Relaxed structures from a DFT study of Sb on Te's site in Mg3CdTe4 (P-43m)

They can include metastable forms and reference structures, such as a clean host or a free molecule. Learned potentials proposed many of the starting structures, and made any amorphous part.

A periodic cell (Cd6Mg18SbTe23, charge -1), relaxed in r2SCAN+rVV10:
48
Lattice="6.4584 -6.4584 6.4584 6.4584 -6.4584 -6.4584 6.4584 12.9167 0" pbc="T T T"
Cd 6.573 -6.361 -6.36
Te 11.276 4.819 -4.857
Sb 8.133 -4.786 -4.781
Te 8.101 1.617 -4.829
Mg 9.644 -6.44 -3.255
Mg 6.485 -3.262 -3.26
Mg 12.883 -3.229 -3.229
Mg 9.688 -0.026 -3.23
Mg 12.899 3.254 -3.234
Mg 9.721 6.45 -3.234
Te 4.836 1.645 -1.657
Te 11.293 -4.842 -1.619
Te 8.082 -1.62 -1.618
Te 14.551 -1.647 -1.649
Te 11.278 1.629 -1.638
Te 8.094 4.829 -1.645
Te 14.561 4.786 -1.615
Te 11.263 8.108 -1.617
Mg 9.719 -9.713 -0.003
Cd 6.467 -6.456 -0.027
Cd 12.918 -6.492 0.001
Mg 3.22 -3.198 -0.001
Mg 9.683 -3.236 -0.018
Mg 16.145 -3.24 -0.002
Cd 6.437 0.003 0.007
Cd 12.924 -0.004 -0.01
Mg 3.187 3.186 0.013
Mg 9.684 3.233 -0.009
Cd 6.464 6.468 0.001
Te 11.264 -8.09 1.647
Te 8.094 -4.825 1.632
Te 11.285 -1.639 1.626
Te 14.563 1.616 1.634
Te 8.081 1.658 1.631
Te 4.829 4.83 1.609
Te 11.278 4.826 1.622
Te 8.087 8.112 1.637
Te 4.832 -1.645 1.653
Mg 9.676 -6.466 3.24
Mg 6.451 -3.245 3.241
Mg 12.929 -3.238 3.214
Mg 9.678 0.007 3.206
Mg 12.925 3.227 3.211
Mg 9.683 6.468 3.219
Te 8.107 -1.627 4.794
Te 11.281 1.632 4.803
Te 14.523 4.814 4.811
Te 11.286 8.056 4.818

A periodic cell (Cd6Mg18SbTe23, charge +1), relaxed in r2SCAN+rVV10:
48
Lattice="6.4584 -6.4584 6.4584 6.4584 -6.4584 -6.4584 6.4584 12.9167 0" pbc="T T T"
Te 8.16 1.569 -4.739
Te 11.235 4.81 -4.743
Sb 8.272 -4.356 -4.371
Mg 5.891 -3.382 -3.381
Mg 9.812 -0.144 -3.321
Mg 12.873 3.176 -3.185
Mg 9.585 6.459 -3.222
Mg 9.699 -6.376 -3.067
Te 8.267 -2.267 -2.255
Te 4.77 1.676 -1.66
Te 8.076 4.77 -1.673
Te 14.467 4.844 -1.653
Te 11.255 -11.154 -1.642
Te 11.534 -4.911 -1.597
Te 14.644 -1.618 -1.587
Te 11.251 1.546 -1.627
Te 11.079 8.037 -1.513
Mg 9.781 -3.378 -0.131
Mg 9.72 3.241 -0.051
Cd 6.579 6.534 -0.079
Mg 16.147 -3.292 0.041
Cd 12.93 -0.033 0
Mg 16.025 3.283 -0.01
Cd 12.88 6.458 0.004
Cd 13.063 -6.547 0.083
Mg 3.316 3.354 0.085
Mg 9.61 9.76 0.065
Cd 6.116 0.343 0.33
Te 11.105 -7.963 1.568
Te 8.04 -4.749 1.559
Te 11.26 -1.704 1.551
Te 8.201 1.606 1.617
Te 14.511 1.653 1.637
Te 11.258 4.835 1.644
Te 5.092 4.851 1.586
Te 4.759 -1.608 1.712
Te 8.088 8.133 1.674
Mg 9.572 -6.351 3.208
Mg 12.914 -3.252 3.177
Mg 6.515 -3.16 3.23
Mg 9.772 -0.052 3.217
Mg 12.904 3.262 3.234
Mg 9.695 6.496 3.23
Mg 6.602 3.231 3.259
Te 8.177 -1.643 4.82
Te 11.3 1.643 4.816
Te 8.062 -8.005 4.861
Cd 12.56 6.284 6.272

A periodic cell (Cd6Mg18SbTe23, charge +1, net moment 2 μB), relaxed in r2SCAN+rVV10 with forces of up to 0.13 eV/Å left:
48
Lattice="6.4584 -6.4584 6.4584 6.4584 -6.4584 -6.4584 6.4584 12.9167 0" pbc="T T T"
Te 11.309 -1.638 -4.782
Te 8.104 1.649 -4.829
Te 11.262 4.829 -4.778
Sb 8.011 -4.808 -4.747
Mg 9.861 -6.504 -3.296
Mg 6.252 -3.164 -3.244
Mg 9.677 0.007 -3.235
Mg 12.911 3.209 -3.214
Mg 9.626 6.471 -3.221
Te 8.089 -8.012 -1.731
Te 11.308 -4.814 -1.653
Te 8.091 -1.701 -1.715
Te 4.882 1.582 -1.658
Te 11.266 -11.225 -1.628
Te 1.647 -1.606 -1.589
Te 14.571 -1.618 -1.618
Te 11.27 1.626 -1.629
Te 8.089 4.797 -1.624
Te 11.228 8.076 -1.624
Cd 6.454 -6.452 -0.017
Cd 12.935 -6.44 0
Mg 9.687 -3.238 -0.022
Mg 16.157 -3.228 -0.012
Cd 19.252 -0.051 -0.048
Cd 6.535 -0.032 -0.026
Cd 12.909 0.003 0.009
Mg 3.403 3.223 -0.033
Mg 9.694 3.219 0.02
Mg 16.083 3.282 -0.032
Cd 6.476 6.444 0
Mg 9.669 9.662 0.032
Te 11.193 -8.013 1.58
Te 8.089 -4.819 1.605
Te 4.912 -1.698 1.585
Te 11.268 -1.644 1.623
Te 8.113 1.599 1.65
Te 14.537 1.669 1.625
Te 11.3 4.831 1.632
Te 8.085 8.078 1.663
Mg 9.648 -6.419 3.228
Mg 6.511 -3.247 3.238
Mg 12.919 -3.218 3.208
Mg 6.513 3.228 3.24
Mg 12.908 3.24 3.248
Mg 9.706 6.451 3.233
Mg 9.702 -0.031 3.26
Te 11.293 1.624 4.839
Te 8.114 -1.692 4.901

A periodic cell (Cd6Mg18SbTe23, charge +3), relaxed in r2SCAN+rVV10 with forces of up to 0.19 eV/Å left:
48
Lattice="6.4584 -6.4584 6.4584 6.4584 -6.4584 -6.4584 6.4584 12.9167 0" pbc="T T T"
Te 11.223 4.815 -4.785
Te 11.027 -2.122 -4.673
Te 8.266 1.522 -4.736
Sb 8.692 -3.694 -3.977
Mg 6.566 3.153 -3.321
Mg 9.637 6.496 -3.253
Mg 12.898 3.244 -3.242
Mg 5.956 -2.857 -3.063
Mg 9.77 -0.051 -3.109
Mg 9.823 -6.256 -2.968
Te 4.903 1.442 -1.845
Te 8.059 -8.004 -1.737
Te 8.252 -1.976 -1.651
Te 17.649 1.698 -1.7
Te 8.106 4.751 -1.662
Te 14.59 -1.665 -1.648
Te 11.369 1.583 -1.622
Te 11.23 8.089 -1.618
Te 11.597 -4.913 -1.387
Mg 3.664 3.549 -0.7
Cd 6.73 6.749 -0.371
Mg 9.781 3.228 -0.06
Mg 15.987 3.225 -0.083
Mg 16.125 -3.257 0.027
Cd 12.961 -0.075 0.006
Cd 12.9 6.429 -0.032
Mg 9.621 9.655 0.043
Cd 13.112 -6.61 0.226
Mg 9.89 -3.431 0.173
Cd 6.179 0.176 0.259
Te 11.064 -8.014 1.51
Te 8.171 1.585 1.51
Te 7.979 -4.794 1.606
Te 14.519 1.621 1.607
Te 11.275 4.829 1.606
Te 11.346 -1.669 1.688
Te 4.641 -1.567 1.698
Te 8.031 8.057 1.659
Mg 9.464 -6.474 3.155
Mg 6.373 -3.206 3.156
Mg 9.667 -0.05 3.155
Mg 12.864 3.188 3.155
Mg 9.669 6.422 3.183
Mg 6.634 3.031 3.324
Te 8.021 -1.633 4.729
Te 11.186 1.625 4.772
Te 14.508 4.751 4.814
Cd 12.462 6.103 6.054

A periodic cell (Cd6Mg18SbTe23, net moment 1 μB), relaxed in r2SCAN+rVV10:
48
Lattice="6.4584 -6.4584 6.4584 6.4584 -6.4584 -6.4584 6.4584 12.9167 0" pbc="T T T"
Cd 12.899 6.392 -6.26
Sb 8.092 -4.771 -4.852
Te 11.365 -1.541 -4.783
Te 11.191 4.722 -4.798
Mg 9.731 -6.544 -3.387
Mg 6.362 -3.163 -3.357
Mg 9.666 0.014 -3.227
Mg 12.902 3.192 -3.23
Mg 9.66 6.445 -3.238
Te 8.089 -8.083 -1.708
Te 11.24 -4.857 -1.719
Te 4.827 -4.821 -1.699
Te 8.069 -1.671 -1.697
Te 11.326 -11.314 -1.56
Te 14.56 -1.641 -1.639
Te 4.824 1.643 -1.604
Te 11.269 1.626 -1.616
Te 8.083 4.809 -1.636
Te 8.063 11.29 -1.588
Cd 6.466 -6.446 -0.053
Mg 9.669 -3.26 -0.058
Cd 12.872 -6.473 -0.049
Mg 16.105 -3.3 -0.034
Mg 3.258 -3.239 -0.033
Cd 6.492 -0.012 -0.028
Cd 12.908 -0.02 0
Mg 9.687 3.235 0.014
Mg 16.112 3.23 -0.042
Cd 6.517 6.511 -0.009
Mg 3.343 3.311 0.083
Te 11.159 -8.014 1.591
Te 14.497 -4.854 1.616
Te 8.088 -4.828 1.611
Te 4.921 -1.722 1.596
Te 11.263 -1.675 1.597
Te 8.098 1.621 1.635
Te 14.539 1.637 1.623
Te 11.299 4.848 1.615
Te 8.151 8.109 1.656
Mg 12.899 -3.238 3.222
Mg 9.696 -0.031 3.211
Mg 6.467 3.225 3.226
Mg 12.92 3.248 3.221
Mg 9.633 -6.422 3.28
Mg 6.498 -3.279 3.279
Mg 9.729 6.459 3.259
Te 11.293 1.619 4.794
Te 8.123 -1.652 4.855

A periodic cell (Cd6Mg18SbTe23, charge +2, net moment 1 μB), relaxed in r2SCAN+rVV10 with forces of up to 0.15 eV/Å left:
48
Lattice="6.4584 -6.4584 6.4584 6.4584 -6.4584 -6.4584 6.4584 12.9167 0" pbc="T T T"
Te 11.255 4.812 -4.8
Te 8.171 1.58 -4.748
Te 10.84 -2.137 -4.581
Sb 8.749 -4.135 -4.342
Mg 9.685 6.502 -3.254
Mg 12.923 3.237 -3.233
Mg 9.916 -6.435 -3.085
Mg 12.954 -3.381 -3.093
Mg 6.364 -3.004 -3.142
Mg 9.63 -0.022 -3.067
Te 8.094 -8.032 -1.714
Te 4.848 -4.808 -1.674
Te 4.878 1.515 -1.72
Te 17.661 1.686 -1.683
Te 8.136 4.759 -1.688
Te 8.109 11.227 -1.654
Te 14.554 -1.647 -1.649
Te 11.33 1.61 -1.641
Te 11.409 -4.871 -1.379
Te 8.075 -1.625 -1.446
Mg 3.317 3.354 -0.524
Cd 6.761 6.758 -0.409
Cd 6.466 -6.453 -0.047
Mg 16.092 -3.238 0.039
Cd 12.933 -0.034 -0.001
Mg 9.748 3.219 -0.009
Mg 16.04 3.242 -0.03
Mg 9.693 9.641 0.008
Mg 9.715 -3.259 0.106
Cd 6.415 0.016 0.124
Cd 13.005 -6.55 0.188
Te 11.191 -8.121 1.609
Te 8.052 -4.845 1.638
Te 4.765 -1.651 1.633
Te 14.526 1.623 1.62
Te 8.095 1.686 1.607
Te 11.299 4.849 1.597
Te 8.062 8.066 1.635
Te 11.311 -1.628 1.666
Mg 9.674 0.02 3.145
Mg 9.628 -6.475 3.179
Mg 12.926 -3.268 3.184
Mg 6.421 -3.249 3.16
Mg 12.889 3.224 3.166
Mg 9.671 6.416 3.184
Te 7.982 -1.546 4.7
Te 11.203 1.671 4.79
Cd 12.519 6.105 6.049

A periodic cell (Cd6Mg18SbTe23, charge +5), relaxed in r2SCAN+rVV10:
48
Lattice="6.4584 -6.4584 6.4584 6.4584 -6.4584 -6.4584 6.4584 12.9167 0" pbc="T T T"
Te 11.233 -1.764 -4.783
Te 11.259 4.833 -4.789
Sb 9.426 -3.64 -3.62
Mg 9.721 0.214 -3.291
Mg 12.857 3.204 -3.264
Mg 9.583 6.412 -3.28
Mg 5.746 -2.848 -2.8
Mg 10.189 -7.152 -2.699
Te 8.184 -1.784 -1.858
Te 11.282 -4.736 -1.759
Te 4.856 1.47 -1.813
Te 11.215 -11.196 -1.672
Te 8.047 4.702 -1.688
Te 14.579 -1.567 -1.579
Te 11.288 1.628 -1.624
Te 14.425 4.782 -1.622
Te 11.11 7.978 -1.565
Te 8.088 11.236 -1.629
Mg 3.794 3.726 -0.769
Cd 6.746 6.736 -0.405
Mg 9.763 3.294 -0.057
Mg 16.181 -3.171 -0.023
Cd 12.867 -0.01 0.006
Mg 15.914 3.07 -0.013
Cd 12.807 6.396 0.012
Mg 9.697 -3.23 0.145
Mg 9.498 9.56 0.058
Cd 13.213 -6.862 0.335
Cd 6.107 0.312 0.342
Te 11.086 -8.119 1.505
Te 8.048 -4.881 1.504
Te 14.553 -4.813 1.512
Te 4.823 -1.781 1.544
Te 8.172 1.629 1.51
Te 11.275 -1.651 1.662
Te 14.431 1.572 1.688
Te 11.246 4.81 1.674
Te 7.968 7.988 1.696
Mg 9.5 -6.49 3.142
Mg 6.477 -3.386 3.129
Mg 12.937 -3.295 3.12
Mg 9.668 0.018 3.146
Mg 12.861 3.212 3.224
Mg 6.793 3.255 3.208
Mg 9.684 6.452 3.217
Te 8.001 -1.634 4.673
Te 11.179 1.617 4.798
Cd 12.519 6.143 6.08

A periodic cell (Cd6Mg18SbTe23, charge +4, net moment 1 μB), relaxed in r2SCAN+rVV10 with forces of up to 0.25 eV/Å left:
48
Lattice="6.4584 -6.4584 6.4584 6.4584 -6.4584 -6.4584 6.4584 12.9167 0" pbc="T T T"
Te 8.185 1.605 -4.858
Te 11.262 4.84 -4.806
Te 11.172 -1.89 -4.727
Sb 9.03 -3.55 -3.797
Mg 12.861 3.213 -3.261
Mg 9.617 6.438 -3.265
Mg 9.749 0.129 -3.218
Mg 10.036 -6.864 -2.81
Mg 5.861 -2.831 -2.838
Te 4.869 1.479 -1.848
Te 8.216 -1.78 -1.694
Te 17.648 1.703 -1.709
Te 8.078 4.732 -1.665
Te 11.435 -4.886 -1.555
Te 14.568 -1.634 -1.623
Te 11.328 1.615 -1.609
Te 14.443 4.791 -1.625
Te 11.177 8.013 -1.581
Mg 3.702 3.631 -0.704
Cd 6.707 6.741 -0.398
Mg 16.165 -3.2 -0.007
Cd 12.922 -0.048 0.002
Mg 15.99 3.131 -0.003
Mg 9.766 3.263 -0.046
Cd 12.857 6.422 0.026
Mg 9.538 9.578 0.037
Mg 9.821 -3.355 0.13
Cd 13.051 -6.568 0.15
Cd 6.119 0.294 0.296
Te 11.165 -8.103 1.516
Te 8.162 1.612 1.521
Te 8.044 -4.842 1.563
Te 4.764 -1.719 1.576
Te 11.311 -1.663 1.656
Te 14.48 1.58 1.656
Te 11.257 4.819 1.652
Te 7.977 8.011 1.671
Mg 9.524 -6.523 3.113
Mg 12.992 -3.282 3.119
Mg 9.651 -0.042 3.138
Mg 6.455 -3.303 3.154
Mg 12.864 3.19 3.187
Mg 9.651 6.426 3.197
Mg 6.675 3.099 3.297
Te 8.003 -1.625 4.723
Te 11.165 1.617 4.761
Te 14.538 4.758 4.804
Cd 12.503 6.133 6.033

A periodic cell (Cd6Mg18SbTe23, charge +3), relaxed in r2SCAN+rVV10 with forces of up to 0.18 eV/Å left:
48
Lattice="6.4584 -6.4584 6.4584 6.4584 -6.4584 -6.4584 6.4584 12.9167 0" pbc="T T T"
Te 11.23 4.828 -4.769
Te 11.099 -2.107 -4.663
Te 8.268 1.528 -4.691
Sb 8.749 -3.674 -3.981
Mg 6.554 3.162 -3.279
Mg 12.924 3.273 -3.231
Mg 9.642 6.504 -3.23
Mg 9.829 -0.038 -3.113
Mg 5.954 -2.852 -3.036
Mg 9.842 -6.232 -2.935
Te 4.852 1.49 -1.805
Te 8.069 -7.97 -1.712
Te 8.267 -1.947 -1.678
Te 17.649 1.717 -1.694
Te 14.631 -1.672 -1.644
Te 11.411 1.595 -1.613
Te 8.123 4.753 -1.646
Te 11.223 8.104 -1.591
Te 11.621 -4.882 -1.373
Mg 3.521 3.506 -0.587
Cd 6.719 6.732 -0.358
Mg 9.799 3.219 -0.055
Mg 15.998 3.25 -0.066
Cd 13.009 -0.07 0
Cd 12.901 6.453 -0.003
Mg 16.133 -3.266 0.061
Mg 9.596 9.673 0.051
Cd 13.123 -6.59 0.245
Mg 9.897 -3.402 0.164
Cd 6.157 0.189 0.26
Te 11.078 -7.996 1.533
Te 8.198 1.549 1.497
Te 7.985 -4.753 1.612
Te 14.539 1.632 1.62
Te 11.282 4.831 1.614
Te 11.386 -1.664 1.672
Te 4.613 -1.547 1.706
Te 8.025 8.057 1.666
Mg 9.458 -6.447 3.162
Mg 6.357 -3.176 3.158
Mg 9.714 -0.066 3.153
Mg 12.866 3.184 3.166
Mg 9.682 6.436 3.183
Mg 6.694 3.012 3.325
Te 8.007 -1.592 4.717
Te 11.189 1.627 4.788
Te 14.496 4.771 4.814
Cd 12.447 6.115 6.057

A periodic cell (Cd6Mg18SbTe23, charge +3), relaxed in r2SCAN+rVV10 with forces of up to 0.16 eV/Å left:
48
Lattice="6.4584 -6.4584 6.4584 6.4584 -6.4584 -6.4584 6.4584 12.9167 0" pbc="T T T"
Te 11.246 4.828 -4.752
Te 8.223 1.541 -4.653
Sb 9.007 -3.739 -4.221
Mg 9.59 6.481 -3.266
Mg 9.89 -0.063 -3.216
Mg 12.91 3.252 -3.2
Mg 9.914 -6.307 -2.999
Mg 5.812 -2.929 -2.902
Te 8.276 -2.087 -1.965
Te 8.085 -7.967 -1.731
Te 4.706 1.589 -1.735
Te 17.646 1.717 -1.691
Te 8.072 4.749 -1.686
Te 14.652 -1.657 -1.591
Te 11.36 1.586 -1.613
Te 11.131 8 -1.518
Te 11.59 -4.881 -1.391
Mg 3.275 3.565 -0.48
Cd 6.645 6.655 -0.321
Mg 9.746 3.235 -0.086
Mg 15.994 3.258 -0.059
Cd 12.974 -0.059 0.002
Cd 12.908 6.396 0.018
Mg 9.817 -3.401 0.077
Mg 16.122 -3.271 0.107
Mg 9.514 9.62 0.071
Cd 13.107 -6.558 0.244
Cd 6.059 0.322 0.305
Te 8.178 1.579 1.495
Te 11.127 -8.044 1.562
Te 7.99 -4.786 1.596
Te 11.322 -1.686 1.609
Te 4.647 -1.615 1.634
Te 14.503 1.651 1.615
Te 11.256 4.796 1.616
Te 4.857 4.437 1.721
Te 7.965 8.004 1.693
Mg 6.367 -3.209 3.149
Mg 9.725 -0.039 3.11
Mg 9.484 -6.466 3.161
Mg 12.911 -3.297 3.194
Mg 12.834 3.171 3.198
Mg 9.681 6.421 3.191
Mg 6.731 3.035 3.372
Te 7.937 -1.488 4.629
Te 11.161 1.616 4.815
Te 14.491 4.762 4.808
Cd 12.447 6.11 6.058

A periodic cell (Cd6Mg18SbTe23, charge +1), relaxed in r2SCAN+rVV10 with forces of up to 0.12 eV/Å left:
48
Lattice="6.4584 -6.4584 6.4584 6.4584 -6.4584 -6.4584 6.4584 12.9167 0" pbc="T T T"
Sb 7.827 -4.287 -5.301
Te 8.143 1.55 -4.874
Te 11.285 4.883 -4.842
Mg 6.319 -3.032 -3.292
Mg 6.596 3.186 -3.265
Mg 12.897 3.266 -3.274
Mg 9.7 6.519 -3.264
Mg 9.837 -6.482 -3.226
Mg 9.75 -0.027 -3.248
Mg 13.023 -3.262 -3.145
Te 8.025 -7.933 -1.744
Te 4.817 -4.734 -1.682
Te 8.184 -1.71 -1.693
Te 5.01 1.508 -1.726
Te 11.311 1.628 -1.658
Te 17.476 1.605 -1.672
Te 8.173 4.809 -1.672
Te 11.353 -4.872 -1.61
Te 14.592 -1.65 -1.585
Mg 15.979 3.291 -0.065
Cd 6.604 6.479 -0.052
Cd 12.813 -12.779 -0.05
Cd 6.405 -6.359 -0.012
Mg 9.674 -3.313 0.001
Mg 3.231 -3.169 -0.018
Mg 16.18 -3.223 0.031
Cd 6.614 -0.1 -0.039
Cd 12.917 -0.008 -0.009
Mg 9.727 3.204 -0.012
Cd 12.825 -6.574 0.157
Mg 3.845 3.012 0.199
Te 11.335 -1.75 1.607
Te 4.9 -1.62 1.628
Te 14.493 1.658 1.632
Te 11.291 4.833 1.593
Te 8.113 8.155 1.613
Te 10.98 -8.014 1.678
Te 8.007 -4.749 1.676
Te 8.133 1.583 1.656
Te 5.065 4.887 1.714
Mg 9.987 0.125 3.045
Mg 9.598 6.394 3.135
Mg 12.909 3.272 3.235
Mg 9.518 -6.373 3.332
Mg 6.317 -3.329 3.353
Te 11.32 1.63 4.866
Te 14.461 4.856 4.89
Te 7.916 -2.28 5.485

A periodic cell (Cd6Mg18SbTe23, charge +1), relaxed in r2SCAN+rVV10:
48
Lattice="6.4584 -6.4584 6.4584 6.4584 -6.4584 -6.4584 6.4584 12.9167 0" pbc="T T T"
Sb 7.88 -4.124 -5.479
Te 8.197 1.591 -4.884
Te 11.36 4.954 -4.892
Mg 6.37 -3.014 -3.361
Mg 6.621 3.223 -3.304
Mg 12.888 3.265 -3.309
Mg 9.748 -0.031 -3.246
Mg 9.725 6.473 -3.244
Mg 9.949 -6.705 -2.989
Te 5.034 1.535 -1.777
Te 4.859 -4.723 -1.732
Te 8.163 -1.685 -1.686
Te 11.302 1.644 -1.666
Te 17.484 1.664 -1.727
Te 11.328 -4.792 -1.633
Te 14.557 -1.638 -1.559
Te 8.185 4.79 -1.636
Te 14.437 4.893 -1.65
Mg 3.223 -3.171 -0.094
Cd 6.605 6.529 -0.084
Cd 6.366 -6.36 0.005
Mg 9.668 -3.264 0.02
Mg 16.235 -3.178 0.018
Cd 6.612 -0.03 -0.029
Cd 12.876 0.015 0.016
Mg 9.713 3.154 0.04
Mg 16.004 3.25 -0.002
Cd 12.837 -6.445 0.121
Mg 3.881 3.135 0.069
Te 11.038 -7.972 1.626
Te 4.855 -1.594 1.56
Te 11.247 4.842 1.611
Te 8.132 8.179 1.587
Te 8.016 -4.761 1.652
Te 11.296 -1.71 1.658
Te 8.178 1.496 1.748
Te 14.505 1.62 1.668
Te 5.087 4.928 1.696
Mg 6.31 -3.29 3.243
Mg 12.868 3.239 3.207
Mg 9.56 6.41 3.16
Mg 9.542 -6.381 3.299
Mg 9.772 -0.154 3.344
Mg 6.592 3.21 3.261
Te 11.272 1.602 4.831
Te 14.446 4.854 4.826
Te 7.904 -2.073 5.284
Cd 6.416 -6.229 6.321

A periodic cell (Cd6Mg18SbTe23, charge +1), relaxed in r2SCAN+rVV10:
48
Lattice="6.4584 -6.4584 6.4584 6.4584 -6.4584 -6.4584 6.4584 12.9167 0" pbc="T T T"
Te 8.212 1.577 -4.776
Te 11.307 4.851 -4.815
Sb 8.607 -4.307 -4.622
Te 10.71 -2.21 -4.622
Mg 12.92 3.236 -3.207
Mg 9.727 6.525 -3.242
Mg 9.785 -6.338 -3.104
Mg 12.812 -3.326 -3.086
Mg 6.572 -3.128 -3.106
Mg 9.604 -0.114 -3.08
Te 4.942 1.546 -1.788
Te 8.1 -8.061 -1.666
Te 1.694 -1.674 -1.661
Te 11.292 1.6 -1.661
Te 8.158 4.782 -1.704
Te 4.858 -4.797 -1.633
Te 14.524 -1.646 -1.645
Te 11.365 -4.896 -1.354
Te 8.031 -1.564 -1.355
Mg 3.108 3.103 -0.551
Cd 6.735 6.725 -0.377
Mg 9.655 -9.657 -0.001
Cd 6.468 -6.455 -0.022
Mg 3.261 -3.248 0.034
Mg 16.116 -3.211 0.03
Cd 12.929 0.004 -0.006
Mg 9.723 3.21 -0.004
Mg 9.693 -3.236 0.096
Cd 13.009 -6.572 0.172
Cd 6.365 0.084 0.172
Te 14.555 1.635 1.621
Te 11.288 4.835 1.612
Te 8.061 8.071 1.639
Te 11.304 -8.2 1.67
Te 8.074 -4.861 1.668
Te 4.729 -1.606 1.687
Te 11.314 -1.597 1.657
Te 8.049 1.762 1.66
Mg 6.432 -3.208 3.145
Mg 12.968 -3.244 3.132
Mg 9.667 0.061 3.127
Mg 9.724 -6.499 3.152
Mg 12.922 3.24 3.176
Mg 9.664 6.412 3.204
Te 8.013 -1.523 4.662
Te 11.227 1.687 4.786
Te 11.226 8.144 4.761
Cd 12.643 6.202 6.091

A periodic cell (Cd6Mg18SbTe23, charge +3), relaxed in r2SCAN+rVV10 with forces of up to 0.21 eV/Å left:
48
Lattice="6.4584 -6.4584 6.4584 6.4584 -6.4584 -6.4584 6.4584 12.9167 0" pbc="T T T"
Te 11.221 4.819 -4.799
Te 8.286 1.519 -4.73
Te 10.897 -2.175 -4.632
Sb 8.609 -3.738 -3.826
Mg 6.58 3.155 -3.328
Mg 12.897 3.237 -3.273
Mg 5.944 -2.852 -3.151
Mg 9.66 6.498 -3.236
Mg 9.748 -0.046 -3.053
Mg 9.836 -6.274 -2.881
Te 4.917 1.44 -1.859
Te 8.048 -8.032 -1.73
Te 14.579 -1.69 -1.687
Te 17.659 1.691 -1.696
Te 8.122 4.748 -1.66
Te 4.798 -4.799 -1.627
Te 8.206 -1.913 -1.558
Te 11.393 1.584 -1.621
Te 11.615 -4.88 -1.361
Mg 3.663 3.524 -0.705
Cd 6.765 6.783 -0.409
Mg 9.792 3.215 -0.052
Mg 15.987 3.205 -0.081
Mg 16.119 -3.255 0.016
Cd 12.986 -0.09 -0.007
Cd 12.911 6.436 -0.041
Mg 9.648 9.672 0.048
Cd 13.132 -6.61 0.228
Mg 9.894 -3.403 0.193
Cd 6.231 0.071 0.173
Te 11.028 -7.971 1.474
Te 8.152 1.565 1.484
Te 7.967 -4.77 1.601
Te 14.529 1.602 1.614
Te 11.283 4.838 1.596
Te 8.054 8.06 1.644
Te 11.364 -1.65 1.701
Te 4.621 -1.53 1.714
Mg 12.871 3.191 3.137
Mg 9.45 -6.444 3.156
Mg 6.35 -3.187 3.15
Mg 9.665 -0.036 3.151
Mg 9.676 6.418 3.183
Mg 6.6 3.021 3.275
Te 8.025 -1.638 4.728
Te 11.193 1.637 4.764
Te 14.524 4.742 4.8
Cd 12.481 6.091 6.042

A periodic cell (Cd12Mg36SbTe47, charge -1), relaxed in r2SCAN+rVV10:
96
Lattice="6.4584 12.9167 6.4584 6.4584 6.4584 -12.9167 -6.4584 12.9167 -6.4584" pbc="T T T"
Sb 1.691 21.061 -17.68
Mg 3.19 19.388 -16.177
Mg -0.005 16.168 -16.149
Te 4.829 14.545 -14.542
Te 1.644 17.715 -14.528
Te 4.832 20.992 -14.538
Mg 3.26 9.68 -12.92
Cd 0.006 12.921 -12.914
Cd 6.463 12.892 -12.909
Mg -3.225 16.148 -12.909
Mg 3.234 16.138 -12.906
Cd 0.001 19.379 -12.944
Mg 3.228 22.601 -12.936
Te 4.806 11.297 -11.267
Te 1.641 14.55 -11.274
Te 4.833 17.736 -11.273
Te -1.627 17.75 -11.285
Te 1.637 21.009 -11.285
Te 4.825 24.195 -11.284
Mg 3.259 6.446 -9.693
Mg 6.481 9.65 -9.719
Mg 0.006 9.689 -9.682
Mg -3.235 12.903 -9.661
Mg 3.226 12.917 -9.678
Mg 0.004 16.148 -9.694
Mg 6.466 16.142 -9.68
Mg 3.231 19.374 -9.69
Mg 0.005 22.606 -9.691
Mg 6.465 22.608 -9.686
Mg 3.237 25.834 -9.685
Te 4.798 8.105 -8.076
Te 1.628 11.29 -8.08
Te 8.078 11.295 -8.076
Te -1.621 14.562 -8.118
Te 4.819 14.561 -8.082
Te 1.639 17.744 -8.094
Te 8.096 17.737 -8.087
Te 4.826 21.011 -8.092
Te 1.637 24.202 -8.089
Te 8.098 24.195 -8.086
Te 4.826 27.471 -8.091
Cd 0.002 6.463 -6.452
Mg -3.234 9.71 -6.46
Cd -0.032 12.921 -6.453
Mg 3.224 16.149 -6.45
Cd 6.471 19.383 -6.45
Mg 3.237 22.609 -6.452
Mg 3.221 9.69 -6.45
Cd 6.468 12.926 -6.449
Mg -3.266 16.105 -6.436
Mg 9.701 16.15 -6.443
Cd 0.006 19.383 -6.448
Cd -6.327 13.039 -6.33
Te 1.637 8.094 -4.815
Te -1.617 11.258 -4.81
Te 4.821 11.287 -4.818
Te 1.63 14.551 -4.82
Te 8.096 14.56 -4.807
Te 4.826 17.746 -4.819
Te 11.289 17.738 -4.842
Te -1.621 17.751 -4.839
Te 1.649 21.016 -4.82
Te 8.105 21.014 -4.815
Te 4.83 24.201 -4.822
Mg -0.007 3.222 -3.201
Mg -3.226 6.458 -3.224
Mg 3.232 6.459 -3.229
Mg 0.004 9.681 -3.221
Mg 3.224 12.917 -3.226
Mg -0.025 16.14 -3.23
Mg 6.464 16.154 -3.22
Mg -3.228 19.349 -3.227
Mg 3.228 19.375 -3.218
Mg 0.013 22.608 -3.216
Te 1.644 4.837 -1.651
Te 4.83 8.101 -1.638
Te 1.642 11.277 -1.624
Te 4.824 14.553 -1.633
Te 1.628 17.734 -1.635
Te 8.097 17.745 -1.628
Te -1.642 21.007 -1.641
Te 4.823 21.012 -1.632
Te 1.617 24.195 -1.63
Mg 3.235 9.683 0.009
Cd 0.008 12.929 0.009
Cd 6.465 12.925 0.013
Mg 3.228 16.148 0.005
Cd 0.002 19.386 0.003
Te 1.64 8.088 1.642
Te 4.829 11.279 1.638
Te 1.649 14.551 1.65
Te 8.1 14.555 1.647
Te 4.826 17.738 1.637
Te 1.64 21.014 1.642
Mg 3.247 12.924 3.248
Te 4.832 14.531 4.832
